First-principles data

compound, symmetry, system, method, remark, result
gamma-titanium monohydride, P42/mmc, -, rev-vdW-DF2, not checked against measurements, "ΔHf(298 K) from Ti(s) and H2(g, 1 bar), harmonic approximation -0.352 eV per atom"
"Hf0.5Zr0.5O2 (polar orthorhombic, Pca2_1) co-doped with La on 12.5% and Si on 6.25% of cation sites, with charge-compensating vacancies on 3.12% of the O sublattice", -, "cell and ions relaxed to zero stress, single Hf13Zr13La4Si2O62 SQS cell, single-domain state, 1 along the long axis, 3 along P measured from the fluorite phase", r2SCAN+rVV10, not checked against measurements, e31 -0.59 C m⁻²; e32 -0.99 C m⁻²; e15 -0.02 C m⁻²; e24 0.45 C m⁻²
"o-HfO2 (Pca2₁, polar)", -, "(111) film, biaxial in-plane strain of -1%", r2SCAN+rVV10, -, density ρ 10.686 g/cm³; effective frequency of the polar phonons 320 cm-1
CO2* → CO* + O* on the Mo/Si-terminated (110) surface of tetragonal MoSi2, -, -, harmonic transition-state theory on r2SCAN+rVV10//rev-vdW-DF2, the same calculation in rev-vdW-DF2 missed its lab check on barriers, "log10(kf/s⁻¹) at 200 °C 9.9; log10(kf/s⁻¹) at 300 °C 10.6; log10(kf/s⁻¹) at 400 °C 11.0; 300 °C reverse rate constant per site at unit coverages, log10(k/s⁻¹) -2.0; base-10 logarithm of the reactive sticking coefficient at 300 °C 0.0"